Computed values

According to r2SCAN, a neutral Cd-on-Zn antisite defect in CdZn2STe2 (space group #21) (supercell of 24 atoms) has a mean outward shift of the defect site's first shell of neighbours of 0.143 Å and a largest shift of a host atom of 0.154 Å.